PBEsol predicts that BaZrO3 (perovskite, 8 f.u.) with 1 Sc-for-Zr and 1 Ta-for-Zr substitutions (most stable configuration found, fully relaxed, P2/m symmetry, pseudocubic a ≤ b ≤ c) (remark: the same calculation in PBEsol on the r2SCAN+rVV10 structure missed its lab check; its symmetry isn't settled) has an optical dielectric constant ε_opt (E ∥ a) of 4.96, an optical dielectric constant along the b axis of 4.95 and a high-frequency dielectric constant along c of 4.99.
LDA gives Zr-substituted perovskite PbTiO3 (1 Zr on Ti sites per 8 formula units) (stress-free P4mm crystal, a ≤ b ≤ c along the pseudocubic cell edges) (remark: the same calculation in PBEsol on the r2SCAN+rVV10 structure missed its lab check; functionals give different forms of the perovskite cell) an optical dielectric constant ε_opt (E ∥ a) of 7.40, an optical dielectric constant along the b axis of 7.40 and a high-frequency dielectric constant along c of 6.91.
PBEsol predicts that perovskite SrZrO3 with 1 In for Zr and 1 Nb for Zr in 8 formula units (lowest arrangement found, stress-free, space group P-1, pseudocubic axes a ≤ b ≤ c) (remark: the same calculation in PBEsol on the r2SCAN+rVV10 structure missed its lab check) has an optical dielectric constant ε_opt (E ∥ a) of 4.70, an optical dielectric constant along the b axis of 4.72 and a high-frequency dielectric constant along c of 4.72.
PBEsol predicts that Ca/Zr co-doped SrTiO3 perovskite (4 Ca replacing Sr and 4 Zr replacing Ti per 8 f.u.) (P1, one SQS, σ_ij = 0, pseudocubic frame with a ≤ b ≤ c) (remark: the same calculation in PBEsol on the r2SCAN+rVV10 structure missed its lab check) has an optical dielectric constant ε_opt (E ∥ a) of 5.26, an optical dielectric constant along the b axis of 5.20 and a high-frequency dielectric constant along c of 5.19.
LDA predicts that halite-structure MgO with 1 Ti plus 2 Li on the Mg sublattice, 16 formula units per cell (most stable configuration found, fully relaxed, I4/mmm symmetry, pseudocubic a ≤ b ≤ c) (remark: the same calculation in PBEsol on the r2SCAN+rVV10 structure missed its lab check) has an optical dielectric constant ε_opt (E ∥ a) of 3.43, an optical dielectric constant along the b axis of 3.43 and a high-frequency dielectric constant along c of 3.43.
LDA gives a (111)-oriented SrTiO3/BaZrO3 perovskite superlattice (alternating 2 and 2 cation layers, stress-free, space group P1, pseudocubic axes with a ≤ b ≤ c) (remark: the same calculation in PBEsol on the r2SCAN+rVV10 structure missed its lab check) an optical dielectric constant ε_opt (E ∥ a) of 5.53, an optical dielectric constant along the b axis of 5.54 and a high-frequency dielectric constant along c of 5.59.
PBEsol on r2SCAN+rVV10 geometries predicts that Ruddlesden-Popper Sr5Ti4O13 with 1 Ti replaced by Zr per 2 formula units (at zero stress, C2 phase, undistorted RP axes with a ≤ b) (remark: this method missed its lab check) has an optical dielectric constant ε_opt (E ∥ a) of 5.66, an optical dielectric constant along the b axis of 5.66 and a high-frequency dielectric constant along c of 5.49.
PBEsol on r2SCAN+rVV10 geometries predicts that anatase TiO2:B,H (1 B replacing Ti, 1 interstitial H, 16-formula-unit cell) (most favorable arrangement found, P1 symmetry, no external stress, a ≤ b in the ideal anatase frame) (remark: this method missed its lab check) has an optical dielectric constant ε_opt (E ∥ a) of 6.59, an optical dielectric constant along the b axis of 6.45 and a high-frequency dielectric constant along c of 5.94.
PBEsol predicts that an anatase cell of 16 TiO2 units in which phosphorus replaces 1 of the titanium atoms and nitrogen replaces 1 of the oxygen atoms (most favorable arrangement found, P1 symmetry, no external stress, a ≤ b in the ideal anatase frame) (remark: the same calculation in PBEsol on the r2SCAN+rVV10 structure missed its lab check) has an optical dielectric constant ε_opt (E ∥ a) of 6.70, an optical dielectric constant along the b axis of 6.32 and a high-frequency dielectric constant along c of 6.06.
PBEsol predicts that Ca/Hf co-doped SrTiO3 perovskite (4 Ca replacing Sr and 4 Hf replacing Ti per 8 f.u.) (P1, one SQS, σ_ij = 0, pseudocubic frame with a ≤ b ≤ c) (remark: the same calculation in PBEsol on the r2SCAN+rVV10 structure missed its lab check) has an optical dielectric constant ε_opt (E ∥ a) of 5.15, an optical dielectric constant along the b axis of 5.09 and a high-frequency dielectric constant along c of 5.09.
LDA predicts that perovskite BaZrO3 with 1 Ge for Zr in 8 formula units (stress-free, space group C2/m, pseudocubic axes a ≤ b ≤ c) (remark: the same calculation in PBEsol on the r2SCAN+rVV10 structure missed its lab check; its symmetry isn't settled) has an optical dielectric constant ε_opt (E ∥ a) of 4.91, an optical dielectric constant along the b axis of 4.93 and a high-frequency dielectric constant along c of 4.93.
PBEsol gives Hf-substituted perovskite SrZrO3 (2 Hf on Zr sites per 8 formula units) (single SQS, zero stress, space group P21/m, pseudocubic axes a ≤ b ≤ c) (remark: the same calculation in PBEsol on the r2SCAN+rVV10 structure missed its lab check) an optical dielectric constant ε_opt (E ∥ a) of 4.59, an optical dielectric constant along the b axis of 4.62 and a high-frequency dielectric constant along c of 4.62.
LDA predicts that a (110)-oriented BaTiO3/BaSnO3 perovskite superlattice (P4mm phase, stress-free 1/1 cation-layer sequence, a ≤ b along the pseudocubic axes) (remark: the same calculation in PBEsol on the r2SCAN+rVV10 structure missed its lab check) has an optical dielectric constant ε_opt (E ∥ a) of 5.20, an optical dielectric constant along the b axis of 5.20 and a high-frequency dielectric constant along c of 5.02.
LDA predicts that perovskite-type SrZrO3 with 2 In on the Zr sublattice and 1 vacancy on the O sublattice per 8 formula units (lowest-energy configuration found, zero stress, space group Pm, pseudocubic axes with a ≤ b ≤ c) (remark: the same calculation in PBEsol on the r2SCAN+rVV10 structure missed its lab check) has an optical dielectric constant ε_opt (E ∥ a) of 4.45, an optical dielectric constant along the b axis of 4.64 and a high-frequency dielectric constant along c of 4.64.
LDA predicts that RP Ba4Ti3O10 ((001) film, in-plane biaxial strain of +2%, space group No. 42 (Fmm2), axes of the ideal parent RP cell, a ≤ b) (remark: the same calculation in PBEsol on the r2SCAN+rVV10 structure missed its lab check) has an optical dielectric constant ε_opt (E ∥ a) of 5.44, an optical dielectric constant along the b axis of 5.44 and a high-frequency dielectric constant along c of 5.64.
PBEsol predicts that indium- and tantalum-doped TiO2 anatase (1 In and 1 Ta in place of titanium in 16 formula units) (most favorable arrangement found, cell and ions relaxed, space group Pm, axes referred to ideal anatase, a ≤ b) (remark: the same calculation in PBEsol on the r2SCAN+rVV10 structure missed its lab check) has an optical dielectric constant ε_opt (E ∥ a) of 6.52, an optical dielectric constant along the b axis of 6.48 and a high-frequency dielectric constant along c of 5.95.
PBEsol predicts that anatase TiO2 with 1 Bi for Ti and 1 Ta for Ti in 16 formula units (lowest arrangement found, stress-free, space group P1, the ideal anatase cell's axes a ≤ b) (remark: the same calculation in PBEsol on the r2SCAN+rVV10 structure missed its lab check) has an optical dielectric constant ε_opt (E ∥ a) of 6.58, an optical dielectric constant along the b axis of 6.68 and a high-frequency dielectric constant along c of 6.07.